Computed values

r2SCAN+rVV10//rev-vdW-DF2 predicts that the reaction Ni(acac)2* → Ni(CH3C(O)CC(CH3)O)(acac)* + H* on Al/Ni-terminated NiAl(110) precovered with 1.2 acac per nm² (1.64 nm² cell, acac: acetylacetonate) (remark: the same calculation in rev-vdW-DF2 missed its lab check on clean surfaces' barriers) has an activation barrier from the adsorbed reactant of 2.00 eV and an energy of the transition state less that on the clean surface, both relative to the gas of -0.18 eV. r2SCAN+rVV10 gives a parallel-plate capacitor of wurtzite-type Al0.67Sc0.33N(0001) with both Pt(111) plates grounded (8 cation planes thick, ordered alloy with zigzag chains of the rarer cation, fcc Pt strained to fit the film, abrupt single-domain model, with 1/3 N removed for each outermost cation at its top interface, polarized away from the top interface, planes counted from the interface that the polarization points away from) (remark: not checked against measurements) an out-of-plane polar cation-anion offset in cation plane 2 of 0.51 Å, an out-of-plane polar cation-anion offset in cation plane 3 of 0.52 Å, an out-of-plane polar cation-anion offset in cation plane 4 of 0.53 Å, an out-of-plane polar cation-anion offset in cation plane 5 of 0.52 Å, an out-of-plane polar cation-anion offset in cation plane 6 of 0.52 Å and an out-of-plane polar cation-anion offset in cation plane 7 of 0.52 Å. RPBE//r2SCAN+rVV10 predicts that the etch step (*Si)2(*SiH)SiH + HCl(g) → (*Si)(*SiH)SiHCl + *SiH (HCl breaking the Si-Si back bond; biaxially strained by +2%) on Si(100)-(2×1), with one H on each dimer atom (1.23 nm² cell) (remark: not checked against measurements) has an adsorption energy before reaction (negative if bound) of 0.15 eV and a reaction energy (from the separated reactants to the product) of 0.13 eV. rev-vdW-DF2 predicts that the reaction Me-amd* + O* → CH3NC(CH3)NCH2* + OH* on Ni(111) (Me-amd: N,N'-dimethylacetamidinate) has a C-H distance in the transition state (breaking bond) of 1.44 Å, a H-O distance in the transition state (forming bond) of 1.17 Å, a magnitude of the transition state's imaginary frequency (rigid slab) of 1354 cm-1, a net Bader charge on the adsorbate in the transition state of -1.21 e and a zero-point correction to the forward barrier of -0.18 eV. LAK on r2SCAN geometries predicts that an O atom (bonded to 4 In at 2.10 to 2.26 Å) in non-crystalline In-Zn oxide of metal composition In:Zn = 5:1 (sample 1, generated by quenching, no defect introduced) (remark: such values missed their lab check; a learned potential made the glass) has a quadrupole coupling C_Q of ¹⁷O of -2.41 MHz. PBE0-D3(BJ)//ωB97X-D3(BJ) predicts that the gas-phase dissociative electron attachment e⁻ + GeH2(tBu) → GeH(tBu)⁻ + H (remark: not checked against measurements) has a thermochemical threshold energy at 0 K of 1.41 eV. r2SCAN-D4//ωB97X-D3(BJ) predicts that the gas-phase dissociative ionization e⁻ + TiCl2(NMe2)2 → TiCl(NMe2)2⁺ + Cl + 2 e⁻ (remark: not checked against measurements) has a thermochemical threshold energy at 0 K of 11.03 eV. r2SCAN+rVV10 gives polar orthorhombic (Pca21) HfO2 with Gd on 12.5% of the cation sites and compensating vacancies on 3.12% of the O sites ((001) film at -2% biaxial strain, one quasi-random Hf28Gd4O62 cell) an effective coordination number of Gd of 6.8, a mean bond length of Gd of 2.301 Å, an effective coordination number of Hf of 6.6, a mean bond length of Hf of 2.111 Å, an effective coordination number of O of 3.4 and a mean bond length of O of 2.124 Å. r2SCAN+rVV10//rev-vdW-DF2 predicts that the SiCl2SiCl3 adsorbate on a tetragonal MoSi2(112) slab with Si termination and a pre-existing O adlayer of 9.7 atoms nm⁻² (slab area 1.24 × 10⁻¹⁴ cm² per cell) (remark: the same calculation in rev-vdW-DF2 missed its lab check on clean surfaces; the surface itself rearranges; the layer rearranges into a lower form than its reference; the layer has a lower arrangement that the search missed; the search may have missed a lower arrangement of the layer; may include a further rebuilding of the surface) has a formation energy (against HCl(g), SiH4(g) and H2(g)) of -5.33 eV and a change in adsorption energy from the clean surface (positive if weaker) of 0.19 eV. optB88-vdW on rev-vdW-DF2 geometries gives an ordered monolayer of the phosphonic acid C4H11O3P (R-PO(OH)2 → RPO3* + H2, R = butyl) on bare Cu(100) (5.26 molecules per nm², 2 per cell) (remark: not checked against measurements) a reaction energy per molecule (from the uncoated surface and the gas, negative if favourable) of -0.86 eV. DFT-PBEsol gives the band of the C-C stretch of CH bonded to two C and Ru (mixed with the skeletal bend at Ru bonded to five C and two O; the lower in wavenumber of 2 such; one mode per cell) at the reacting site after the step O-H* + RuCp2 → O-Ru(C5H5)* + CpH on α-cristobalite SiO2(101) surface with 4.9 single silanol groups per nm² (computational cell 1.6 nm² in area) (remark: not checked against measurements; the product may have lower forms; rough, from few k-points) an infrared intensity (per cell, summed over both in-plane directions) of 1.6 km/mol. r2SCAN-D4//ωB97X-D3(BJ) gives the gas-phase dissociative ionization e⁻ + Mo(C6H6)(CO)2 → Mo(C6H6)(CO) + CO⁺ + 2 e⁻ (remark: not checked against measurements) a thermochemical threshold energy at 0 K of 16.20 eV. DFT-r2SCAN predicts that an In atom (bonded to 6 O; 3.76 Å from the defect) at an O vacancy holding one H (charge -1; as H on metal; the missing O was bonded to 3 In and 1 Ga; nearest metals In at 1.7 Å, Ga at 2.2 Å, In at 2.2 Å, Ga at 2.5 Å and Ga at 3.5 Å) in non-crystalline In-Ga oxide of metal composition In:Ga = 2:1 (remark: not checked against measurements; a learned potential made the glass; metals trap two of the electrons, and in HSE06 such forms are almost never as stable as charge +1; without the cell's charged background, about 0.2 eV higher per unit of positive charge; with the core hole its sign may differ) has an initial-state In 1s binding-energy shift (relative to its element's mean in the defect-free film) of -0.37 eV and an initial-state In 1s binding-energy shift (relative to the same atom without the defect) of -0.31 eV. DFT-r2SCAN gives an O atom (bonded to 3 In and 1 Zn; 3.03 Å from the defect) at an O vacancy holding one H (charge +1; as H on metal; the missing O was bonded to 1 In and 3 Zn; nearest metals Zn at 1.9 Å, Zn at 2.0 Å, Zn at 2.1 Å, Zn at 2.7 Å and In at 3.0 Å) in amorphous In-Zn oxide (In:Zn = 1:1) (remark: such values missed their lab check; a learned potential made the glass; includes a lasting rearrangement of the glass) a quadrupole coupling C_Q of ¹⁷O of 2.91 MHz and a field-gradient asymmetry η of 0.70. ωB97X-D3(BJ) gives gaseous SrF2⁺ (doublet, cation of: strontium difluoride) a harmonic wavenumber (mode 1 of 3 in ascending order) of 278 cm-1, a harmonic wavenumber (mode 2 of 3 in ascending order) of 356 cm-1 and a harmonic wavenumber (mode 3 of 3 in ascending order) of 489 cm-1. harmonic transition-state theory on r2SCAN+rVV10//rev-vdW-DF2 predicts that Cl–H bond cleavage (HCl* → Cl* + H*) on Si-terminated C49-TiSi2(021) in the a < c < b axis setting (remark: the same calculation in rev-vdW-DF2 missed its lab check on barriers) has a log10 of the forward rate constant in s⁻¹ (200 °C) of 11.7, a log10 of the forward rate constant in s⁻¹ (300 °C) of 11.7, a log10 of the forward rate constant in s⁻¹ (400 °C) of 11.7, a log10 of the backward rate constant in s⁻¹ (300 °C, per site at unit coverages) of -3.1 and a log10 of the reaction probability per collision from the gas (300 °C) of -0.6. HSE06 on r2SCAN geometries gives a Ga atom (bonded to 4 O; 3.73 Å from the defect) at an O vacancy holding one H (charge +1; as H on metal; the missing O was bonded to 3 Ga; nearest metals Ga at 1.8 Å, Ga at 1.8 Å, Ga at 2.2 Å, Ga at 3.5 Å and Ga at 3.9 Å) in non-crystalline In-Ga oxide of metal composition In:Ga = 1:5 (remark: such values missed their lab check; a learned potential made the glass) a quadrupole coupling C_Q of ⁷¹Ga of 15.4 MHz. transition-state theory on rev-vdW-DF2//r2SCAN+rVV10 (no better than guessing on published processes) gives the initial uptake of B2H6 with no inhibitor on Si(100)-(2×1) with Cl-Si-Si-Cl dimers versus OH-terminated amorphous SiO2 (4.1 groups/nm²) (at 10 Pa precursor) (remark: this method missed its lab check on sticking probabilities; first steps on ideal surfaces, not a film's selectivity; one patch of a glass that a learned potential made; the limits are for a further step that takes 1 s or no time; the slab has a lower form; this approach missed its lab check on selectivity) a lower limit of log10 of the uptake rate on Cl-terminated Si over that on SiO2 (400 °C) of -14.6, a lower limit of log10 of the uptake rate on Cl-terminated Si over that on SiO2 (500 °C) of -14.4, a lower limit of log10 of the uptake rate on Cl-terminated Si over that on SiO2 (600 °C) of -14.3, a upper limit of log10 of the uptake rate on Cl-terminated Si over that on SiO2 (400 °C) of -7.2, a upper limit of log10 of the uptake rate on Cl-terminated Si over that on SiO2 (500 °C) of -6.2 and a upper limit of log10 of the uptake rate on Cl-terminated Si over that on SiO2 (600 °C) of -5.4. rev-vdW-DF2 predicts that decomposition of adsorbed Ir(CH2CHCH2)2 to adsorbed Ir(CH2CHCH2) and adsorbed CH2CHCH2 on Al/Ir-terminated IrAl(110) (remark: this method puts whole depositions too far uphill; a bond is so stretched that an adsorbate may be little more than its pieces) has a reaction energy (each species adsorbed separately) of -0.33 eV. transition-state theory on optB88-vdW//r2SCAN+rVV10 predicts that the reaction [C2H3O2]* + TiCl4 → Cl* + [C2H3O2]TiCl3 at a full inhibitor layer of acetic acid (bound by AcOH + NH2* → C2H3O2* + NH3; 4.3 per nm²), less one molecule per cell, on amorphous Si3N4 with 4.3×10¹⁴ cm⁻² NH2 and 4.3×10¹⁴ cm⁻² NH (1.16 nm² surface unit cell, gas-phase pressure of 10 Pa) (remark: not checked against measurements; its edge-sharing tetrahedra may be unusually reactive; one patch of a glass that a learned potential made; the slab has a lower form; with estimated vibrations) has a log10 of the net rate per site in s⁻¹, ignoring competing reactions (150 °C) of -12.4, a log10 of the net rate per site in s⁻¹, ignoring competing reactions (250 °C) of -7.6 and a log10 of the net rate per site in s⁻¹, ignoring competing reactions (350 °C) of -5.8. ωB97M-V//ωB97X-D3(BJ) predicts that the gas-phase dissociation SnMe(OH)3⁻ → SnMe(OH)2⁻ + OH (remark: not checked against measurements) has a dissociation energy at 0 K of 2.07 eV. r2SCAN ΔSCF predicts that a Ga atom (neighbours O at 1.83, 1.84 and 1.84 Å; H at 1.68 Å; nearest metal Zn at 3.01 Å; 1.68 Å from the defect) at an O vacancy holding one H (charge -1; as H on metal; the missing O was bonded to 2 Ga and 1 Zn; nearest metals Zn at 1.6 Å, Ga at 1.8 Å, Zn at 3.0 Å, Ga at 3.2 Å and Zn at 3.3 Å) in non-crystalline Ga-Zn oxide of metal composition Ga:Zn = 1:2 (remark: not checked against measurements; a learned potential made the glass; metals trap two of the electrons, and in HSE06 such forms are almost never as stable as charge +1; without the cell's charged background, about 0.2 eV higher per unit of positive charge) has a core-level Ga 2p binding-energy shift (relative to its element's mean in the defect-free film) of 0.67 eV. RPBE//r2SCAN+rVV10 predicts that the reaction O(surface) + H2S(g) → S(surface) + H2O(g) on initially bare (-111)-oriented monoclinic ZrO2 with 1.5 × 10¹⁴ S atoms/cm² incorporated in place of O (periodic surface cell, 1.33 nm² in area) (remark: not checked against measurements) has a mean reaction energy (from zero up to this coverage) of -0.22 eV and a mean reaction energy (from 0.8 per nm² up to this coverage) of -0.16 eV. binary-encounter-Bethe (BEB) theory on Hartree-Fock orbitals with an ωB97M-V threshold gives gaseous TiCl2(NMe2)2 (name: dichlorobis(dimethylamido)titanium) (remark: not checked against measurements; Hartree-Fock's electronic state may differ from DFT's) a total electron-impact ionization cross section at 10 eV of 0.218 Å², a total electron-impact ionization cross section at 12 eV of 0.722 Å², a total electron-impact ionization cross section at 15 eV of 2.85 Å², a total electron-impact ionization cross section at 20 eV of 8.05 Å², a total electron-impact ionization cross section at 30 eV of 15.8 Å² and a total electron-impact ionization cross section at 50 eV of 22.5 Å². harmonic transition-state theory on RPBE//rev-vdW-DF2 predicts that the reaction cyclo[CH2CH2CH2CH2CH]* → cyclo[CH2CH2CH2CHCH]* + H* on Al-terminated γ-TiAl(110) has a log10 of the forward rate constant in s⁻¹ (200 °C) of 3.6, a log10 of the forward rate constant in s⁻¹ (300 °C) of 5.2, a log10 of the forward rate constant in s⁻¹ (400 °C) of 6.3 and a log10 of the backward rate constant in s⁻¹ (300 °C, per site at unit coverages) of 2.7. transition-state theory on ωB97M-V//r2SCAN+rVV10 gives PCl3 adsorbed on amorphous HfO2 with 6.7 OH per nm² (1.19 nm² cell, gas at 10 Pa) (remark: not checked against measurements; one patch of a glass that a learned potential made) a log10 of the equilibrium fractional coverage by the intact molecule, ignoring reactions (250 °C) of -4.7. B3LYP-D4/C-PCM with 12 explicit outer waters gives the [In(C6H4O2)2(H2O)2]⁻ anion in water (octahedral, singlet, ligand bound by 4 phenolic O; ligand, in any protonation state: catecholate) a mean bond length from In to the ligand's phenolic O of 2.153 Å, a mean bond length from In to water of 2.302 Å, a number of hydrogen bonds donated to the outer waters of 4 and a number of hydrogen bonds accepted from the outer waters of 8. a collision-limit estimate on PBE0-D3(BJ) predicts that the gas-phase reaction Mg(OiPr)2 → Mg(OiPr) + OiPr (remark: not checked against measurements) has a log10 of an upper bound on the high-pressure rate constant in s⁻¹ (200 °C) of -22.1, a log10 of an upper bound on the high-pressure rate constant in s⁻¹ (300 °C) of -14.9 and a log10 of an upper bound on the high-pressure rate constant in s⁻¹ (400 °C) of -9.8. transition-state theory on r2SCAN+rVV10 gives the reaction C2H5* + H* → C2H6(g) (recombinative desorption) at an adatom and the nearest rest atom (N-C2H5 and Ga-H) on otherwise H-covered GaN(0001)-(2×2) N-adatom surface (slab model with a 1.05 nm² lateral cell) (remark: this method missed its lab check on barriers; the reference surface relaxed to a lower form) a log10 of the rate constant of crossing the barrier in s⁻¹ (700 °C) of -2.9, a log10 of the rate constant of crossing the barrier in s⁻¹ (900 °C) of 0.4 and a log10 of the rate constant of crossing the barrier in s⁻¹ (1100 °C) of 2.7. r2SCAN+rVV10 gives the reaction [C6H6N]* + TiCl4 → Cl* + [C6H6N]TiCl3 at a full inhibitor layer of aniline (bound by aniline + OH* → C6H6N* + H2O; 2.7 per nm²) on amorphous TiO2 with 4.1 OH per nm² (1.46 nm² cell) (remark: not checked against measurements; a lower path may exist; from a constrained structure, not a true saddle; one patch of a glass that a learned potential made; the products lie above the transition state; the top may be a constrained point on the way into the layer) a transition-state energy (relative to the separated reactants) of -0.63 eV. HSE06 on r2SCAN geometries predicts that an O atom (bonded to 2 In and 1 Ga at 1.84 to 2.26 Å) in amorphous InGaZnO4 quenched at 270 K/ps (sample 8, generated by quenching, no defect introduced) (remark: such values missed their lab check; a learned potential made the glass) has a quadrupole coupling C_Q of ¹⁷O of 4.26 MHz. LAK on r2SCAN geometries predicts that an O atom (of a hydroxyl; neighbours Zn at 2.09 Å (which has 4 O), In at 2.19 Å (6 O), In at 2.20 Å (6 O); H at 0.998 Å; 1.0 Å from the defect) at interstitial H (charge +1; as a hydroxyl; nearest metals In at 2.6 Å, Zn at 2.7 Å, In at 2.7 Å, In at 2.7 Å and In at 2.8 Å) in amorphous multicomponent oxide with In, Ga and Zn cations in a mole ratio of 2:1:2 (remark: such values missed their lab check; a learned potential made the glass; the sign means little, as η is near 1) has a quadrupole coupling C_Q of ¹⁷O of -4.83 MHz and a field-gradient asymmetry η of 0.75.